PBE+D3(BJ) predicts that monoclinic HfSSnTe3 [Pm] (remark: doubtful) has an average DOS within approximately ±0.2 eV of the Fermi level of 0.276 states/eV per atom.
DFT-PBEsol predicts that CoFeB$_{2}$ (100) [Pmn2$_{1}$] (4.5 Å film) has an average nearest-neighbor distance of 1.931 angstrom, a vertical distance between the film's topmost and bottommost nuclei of 2.944 angstrom and a minimum distance between any two atoms of 1.798 angstrom.
DFT-PBE gives a neutral La vacancy (V$_\text{La}$) in Al$_{2}$YLaO$_{6}$ [R32] (40-atom cell) a total magnetic moment per cell of 2.998 Bohr magnetons and a highest spin magnetic moment among all atomic sites of 0.284 Bohr magnetons.
DFT-PBEsol gives a neutral Hf vacancy (site 2 of 2) in Hf3ZrO8 [I-42m] (24-atom cell) a computed maximum gap around the Fermi energy of 3.386 eV and a computed energy gap between occupied and unoccupied states of 0.000 eV.
DFT-PBEsol predicts that the (010) surface of InGaSb2 [Cm] (11.6 Å film) (remark: doubtful) has an average DOS within approximately ±0.2 eV of the Fermi level of 0.369 states/eV per atom.
DFT-HSE06 predicts that Li4PH [C2/c] has a computed maximum gap around the Fermi energy of 1.845 eV and a computed energy gap between occupied and unoccupied states of 1.845 eV.
DFT (LDA) gives ZnMnS$_{2}$ (110) [P4/mmm] (9.8 Å film) a magnetic moment per atom of 1.03 μB/atom.
WC gives a nanosheet of SnZr$_{3}$S$_{8}$ [P$\bar{3}$m1] (1 layer) (remark: doubtful) a work function φ of 6.50 eV.